Simulation summary

Mg and Sn co-doped wurtzite GaN (16.7% and 16.7% of cation sites, respectively) (zero pressure, one Ga32Mg8Sn8N48 SQS) was studied in r2SCAN+rVV10, where its unit-cell volume per cation site equals 24.24 Å3, its lattice constant ratio (c/a) equals 1.617 and its average internal parameter u equals 0.3786. Within r2SCAN+rVV10, polar orthorhombic (Pca21) HfO2 with Sc on 6.25% of the cation sites and compensating vacancies on 1.56% of the O sites ((111) film at 0% biaxial strain, one quasi-random Hf30Sc2O63 cell, uniform polarization reversal through the tetragonal structure) is found to have a transition-state volume per cation of 33.07 Å3 and a theoretical band gap (at the transition state) of 4.52 eV. Within r2SCAN+rVV10, zinc blende Al0.75Sc0.25N with Mg on 2.08% of the cation sites and Si on 2.08% of the cation sites (stress-free, one quasi-random Al34Sc12SiMgN48 cell) is found to have a unit-cell volume per cation site of 22.66 Å3. Within r2SCAN+rVV10, Al,H-codoped polar orthorhombic Hf0.5Zr0.5O2 (Pca2₁) with Al on 3.12% of cation sites and H on 1.56% of anion sites (zero pressure, one Zr16Hf15AlO63H SQS) is found to have a unit-cell volume per cation site of 33.27 Å3 and a mean polar off-site displacement of the anion sublattice from fluorite of 0.276 Å. polar Pca2₁ Hf0.25Zr0.75O2 containing Mg on 3.12% of cation sites together with compensating O-site vacancies on 1.56% of O sites (σ = 0, Zr24Hf7MgO63 SQS (one configuration), homogeneous P reversal through P4_2/nmc) was studied in r2SCAN+rVV10, where its transition-state volume per cation equals 33.66 Å3 and its theoretical band gap (at the transition state) equals 4.40 eV. hexagonal Al0.67Sc0.33N (layered, basal planes fixed flat) with site occupancies of 2.08% Zn (cation) and 2.08% O (anion) (zero pressure, one Al31Sc16ZnN47O SQS) was studied in r2SCAN+rVV10, where its unit-cell volume per cation site equals 21.85 Å3 and its lattice constant ratio (c/a) equals 1.254. Be/Ti co-substituted AlN in the layered hexagonal phase, kept flat, with cation-site fractions of 4.17% and 4.17%, respectively (zero pressure, one Al44Be2Ti2N48 SQS) was studied in r2SCAN+rVV10, where its unit-cell volume per cation site equals 19.37 Å3 and its lattice constant ratio (c/a) equals 1.266. Within r2SCAN+rVV10, Ca/Sn co-substituted GaN in the layered hexagonal phase, kept flat, with cation-site fractions of 12.5% and 12.5%, respectively (zero pressure, one Ga36Ca6Sn6N48 SQS) is found to have a unit-cell volume per cation site of 24.10 Å3 and a lattice constant ratio (c/a) of 1.366. polar orthorhombic (Pca21) ZrO2 with Mg on 6.25% of the cation sites and compensating vacancies on 3.12% of the O sites (clamped to the polar phase's (111) plane at +2% biaxial strain, in its own lowest orientation, one quasi-random Zr30Mg2O62 cell) was studied in r2SCAN+rVV10 (remark: the best-oriented polar phase is strongly distorted), where its unit-cell volume per cation site equals 34.28 Å3 and its σ_in-plane, mean (+ tensile, − compressive) equals 3.3 GPa. Within r2SCAN+rVV10, polar orthorhombic ZrO2 (space group 29) with a cation-site Ce fraction of 12.5% ((001) layer, 0% biaxial strain, one quasi-random Zr28Ce4O64 structure, lowest polarization-inversion path found with no constraint on the path, 32 formula units) is found to have a transition-state volume per cation of 34.88 Å3 and a theoretical band gap (at the transition state) of 2.47 eV. Within r2SCAN+rVV10, the antipolar Pbca phase of ZrO2 with La and Nb substituted on 6.25% and 6.25% of the cation sites, respectively (Zr28La2Nb2O64 SQS supercell, one configuration, matched to the polar phase's (001) plane at 0% biaxial strain, own lowest-energy orientation) is found to have a unit-cell volume per cation site of 34.18 Å3 and a σ_in-plane, mean (+ tensile, − compressive) of 0.0 GPa. Within r2SCAN+rVV10, non-polar orthorhombic (Pbcn) Hf0.5Zr0.5O2 with S on 1.56% of the anion sites (zero pressure, one Hf16Zr16O63S SQS) is found to have a unit-cell volume per cation site of 36.87 Å3. Within r2SCAN+rVV10, layered hexagonal ZnO alloyed with Be (8.33% of the cation sublattice), flat layers imposed (on a wurtzite-phase (0001) template at +2% epitaxial strain, single quasirandom Zn44Be4O48 supercell) is found to have a unit-cell volume per cation site of 21.54 Å3, a lattice constant ratio (c/a) of 1.460 and a σ_in-plane, mean (+ tensile, − compressive) of -9.5 GPa. Within r2SCAN+rVV10, polar orthorhombic (Pca21) Hf0.5Zr0.5O2 (Hf16Zr16O64 SQS supercell, one configuration, matched to the polar phase's (101) plane at +3% biaxial strain, own lowest-energy orientation) is found to have a unit-cell volume per cation site of 34.67 Å3 and a σ_in-plane, mean (+ tensile, − compressive) of 9.3 GPa. Within r2SCAN+rVV10, Mg and Zr co-doped wurtzite AlN (16.7% and 16.7% of cation sites, respectively) ((0001) layer, -3% biaxial strain, one quasi-random Al32Mg8Zr8N48 structure, lowest polarization-inversion path found with no constraint on the path, 48 formula units) is found to have a transition-state volume per cation of 22.40 Å3, a c/a ratio in the transition-state geometry of 1.662 and a theoretical band gap (at the transition state) of 2.30 eV. Within r2SCAN+rVV10, polar Pca2₁ Hf0.5Zr0.5O2 containing Sr on 3.12% of cation sites together with compensating O-site vacancies on 1.56% of O sites ((001)-oriented film at -3% epitaxial strain, biaxial, one Zr16Hf15SrO63 special quasirandom structure, uniform switching in which polar layers become spacers and vice versa) is found to have a transition-state volume per cation of 32.43 Å3 and a theoretical band gap (at the transition state) of 4.23 eV.